At the DFT (r2SCAN) level, an O atom (bonded to 3 Ga; 2.46 Å from the defect) at interstitial H (charge -1; as a hydroxyl; nearest metals Ga at 2.4 Å, Ga at 2.5 Å, Ga at 2.5 Å, Ga at 2.7 Å and Ga at 2.8 Å) in amorphous In-Ga mixed oxide with a molar In-to-Ga ratio of 1:5 (remark: not checked against measurements; a learned potential made the glass; metals trap two of the electrons, and in HSE06 such forms are almost never as stable as charge +1; without the cell's charged background, about 0.2 eV higher per unit of positive charge; with the core hole its sign may differ) shows an initial-state O 1s binding-energy shift (relative to its element's mean in the defect-free film) of 0.18 eV and an initial-state O 1s binding-energy shift (relative to the same atom without the defect) of 0.10 eV.

At the DFT (r2SCAN) level, an O atom (bonded to 3 Ga; 2.58 Å from the defect) at interstitial H (charge +1; as a hydroxyl; nearest metals Ga at 2.3 Å, Ga at 2.4 Å, Ga at 2.7 Å, Ga at 2.9 Å and Ga at 3.1 Å) in amorphous Ga-Zn mixed oxide with a molar Ga-to-Zn ratio of 5:1 (remark: not checked against measurements; a learned potential made the glass; without the cell's charged background, about 0.2 eV higher per unit of positive charge; with the core hole its sign may differ) shows an initial-state O 1s binding-energy shift (relative to its element's mean in the defect-free film) of -0.14 eV and an initial-state O 1s binding-energy shift (relative to the same atom without the defect) of 0.13 eV.

According to DFT (r2SCAN), an O atom (bonded to 1 In, 1 Ga and 2 Zn; to 1 Ga and 2 Zn without the defect; 2.92 Å from the defect) at an O vacancy (charge +2; the missing O was bonded to 1 Ga and 2 Zn; nearest metals Zn at 2.0 Å, Ga at 2.4 Å, Zn at 2.7 Å, Zn at 2.8 Å and Ga at 3.3 Å) in amorphous In-Ga-Zn oxide (In:Ga:Zn = 2:1:3) (remark: not checked against measurements; a learned potential made the glass; includes a lasting rearrangement of the glass; without the cell's charged background, about 0.2 eV higher per unit of positive charge; with the core hole its sign may differ) has an initial-state O 1s binding-energy shift (relative to its element's mean in the defect-free film) of 0.27 eV and an initial-state O 1s binding-energy shift (relative to the same atom without the defect) of 0.22 eV.

At the DFT (r2SCAN) level, an O atom (bonded to 1 Ga and 3 Zn; 3.28 Å from the defect) at an O vacancy (charge +2; the missing O was bonded to 1 Ga and 2 Zn; nearest metals Zn at 1.8 Å, Ga at 1.9 Å, Zn at 2.2 Å, Ga at 3.1 Å and Zn at 3.4 Å) in amorphous Ga-Zn mixed oxide with a molar Ga-to-Zn ratio of 1:2 (remark: not checked against measurements; a learned potential made the glass; includes a lasting rearrangement of the glass; without the cell's charged background, about 0.2 eV higher per unit of positive charge; with the core hole its sign may differ) shows an initial-state O 1s binding-energy shift (relative to its element's mean in the defect-free film) of -0.03 eV and an initial-state O 1s binding-energy shift (relative to the same atom without the defect) of -0.03 eV.